Simulation summary

| Compound | Space group | Case | Method | Remark | Electron affinity χ [eV] | experiment |
|---|---|---|---|---|---|---|
| (11-20)-oriented ordered ZnS0.25Se0.75 surface | #160 | 7.9 Å thick film | DFT (PBEsol) | - | 3.7 | - |
| HfZrS4 | P2/m | sheet, 1 layer | HSE06@PBE | - | 4.9 | - |
| (001)-oriented B1 scandium nitride surface | - | 9.0 Å thick film | PBE+D2 | - | 3.4 | - |
| ordered CdBr1.5Cl0.5 | - | two-dimensional (2D) nanosheet | DFT-LDA | - | 4.0 | - |
| (010)-oriented wolframite indium tantalate surface | - | 11.6 Å thick film | DFT (PBEsol) | - | 3.9 | - |
| (100)-oriented monoclinic InGaO3 surface | #12 | 6.4 Å thick film | DFT (PBE) | - | 4.7 | - |
| ordered In0.5Ga0.5S | #164 | two-dimensional (2D) nanosheet, 1 monolayer | PBEsol+D3 | doubtful | 4.0 | - |
| low quartz (silica) | - | (0001) surface plane, 9.1 Å thick film | WC | - | 4.7 | SiO2 (phase not stated): electron affinity 0.9 eV |
| α-cristobalite-like CO2 | P41212 | (001) surface, 9.9 Å film | HSE06 hybrid DFT | - | 2.9 | - |
| (11-20)-oriented ordered In0.5Ga0.5Sb surface | #156 | 6.7 Å thick film | DFT (PBEsol) | - | 4.5 | - |
| (110)-oriented zinc-blende boron phosphide surface | #216 | 6.4 Å thick film | HSE06@PBE | - | 4.8 | - |
| molybdenum disulphide | - | neutral Mo vacancy defect (v_{Mo}) in a sheet, 36-site supercell | HSE06@PBE | - | 5.3 | - |
| HfSSe | P3m1 | sheet, 3 layers | DFT-LDA | doubtful | 5.3 | - |
| titanium dioxide | - | (100) slab, thickness ~9 Å, S replacing the outermost O atoms | DFT (PBEsol) | - | 6.1 | - |
| W3S5Se | #8 | two-dimensional (2D) nanosheet, 2 monolayers | DFT (PBE) | doubtful | 3.7 | - |
| ordered MoS1.5Se0.5 | #8 | two-dimensional (2D) nanosheet, 2 monolayers | HSE06@PBE | doubtful | 4.3 | - |
| WSSe | - | neutral Se vacancy defect (v_{Se}) (site 3 of 3) in a sheet, 27-site supercell | PW91 | doubtful | 4.4 | - |
| ordered As2Se2.5S0.5 | - | two-dimensional (2D) nanosheet | r2SCAN meta-GGA | - | 3.7 | - |
| 2H-WTe2 | P63/mmc | sheet, 1 layer | r²SCAN+rVV10 | - | 3.8 | - |
| 2H-SnS2 | P-3m1 | sheet, 3 layers | PBE+D3(BJ) | - | 5.2 | SnS2 (P-3m1): electron affinity 4.16 eV (single crystal, 300 K, slight surface contamination, possible band bending, XPS and IPES) |
| CdBr2 | - | Ga substituting for Cd in a sheet, 1 in 12 | DFT (PBE) | - | 5.3 | - |
| (0001)-oriented yttria surface | #167 | 7.5 Å thick film | DFT (PBE) | - | 1.4 | Y2O3 (Ia-3): electron affinity 1.84 eV |
| wurtzite InN | P63mc | (10-10) surface, 15.5 Å film | HSE06 hybrid DFT | - | 4.9 | InN (P63mc): electron affinity 5.8 eV (approximate value) |
| (11-20)-oriented InAlSbBi surface | #160 | 6.9 Å thick film | DFT (PBE) | - | 4.4 | - |